DFT results

[HSE06] alpha-quartz SiO2 (No. 154), Au interstitial, charge 0, spin 1/2, about C1 symmetry, nucleus: O with 2 Si at 1.63 to 1.64 Å and 1 Au at 2.33 Å, 2.33 Å from the atom with the most spin (remark: this charge is never the stable one): p-orbital spin population in the atom's PAW sphere = 0.027 electrons
[HSE06] m-HfO2, Si atom occupying a Hf lattice site complexed with an O vacancy, charge -1, spin 1/2, on the O site with 3 Hf at a mean 2.08 Å, about C1 symmetry, nucleus: O with 1 Si at 1.70 Å and 2 Hf at 2.08 to 2.19 Å, 1.7 Å from the atom with the most spin: p-orbital spin population in the atom's PAW sphere = 0.025 electrons
[HSE06] InGaZnO4 (P2/m), N on O's site, Ga and Zn ordered in rows, charge 0, spin 1/2, on the O site with 2 Ga and 2 Zn at a mean 2.03 Å, about Cs symmetry, nucleus: N with 2 Ga at 1.92 Å and 1 Zn at 1.98 Å, part of the defect and with the most spin: p-orbital spin population in the atom's PAW sphere = 0.548 electrons
[HSE06] α-Al2O3 (No. 167), N atom occupying an O lattice site complexed with a H interstitial, charge +1, spin 1/2, about C1 symmetry, nucleus: O with 4 Al at 1.86 to 1.99 Å, 2.74 Å from the atom with the most spin: p-orbital spin population in the atom's PAW sphere = 0.037 electrons